Simulation summary

Q: What does r2SCAN+rVV10 give for a surface O atom (bonded to 2 Hf, and to Si of the adsorbate; 0.1 Å above the adsorbate-free surface's top heavy atom) beside reacted SiH4 (split into SiH3 (on O) and H (on Hf)) on pristine monoclinic HfO$_2$($\bar{1}$11) (adsorbate coverage of 0.76 per nm²) (remark: other products may be lower)?
A: The d$_{min}$(O–Hf) is 2.09 Å, the maximum O–Hf bond length is 2.22 Å and the distance from surface O to the bonded Si atom of the adsorbate is 1.66 Å.